Computed values

| Crystal | Space group | Case | Functional | Result |
|---|---|---|---|---|
| Zn2CoSn | P63/mmc | - | PBEsol | density of states within about 0.2 eV of the Fermi level 0.356 states/eV per atom; shear modulus (Hill average) 36.00 GPa; Young's modulus (Hill average) 97.71 GPa; elastic constant C11 187.4 GPa; elastic constant C12 147.3 GPa; elastic constant C13 46.87 GPa |
| ordered MoS0.5SeTe0.5 | R3m | -1.2% biaxial strain parallel to (0001) | HSE06+D3(BJ) | theoretical band gap 1.10 eV |